Simulation summary

A silver interstitial (Agᵢ) in fluorite CaF₂ was studied in r2SCAN (remark: the guest may have taken a host atom's site), where its Bader charge of the Ag atom in charge state -1 equals -0.53 e.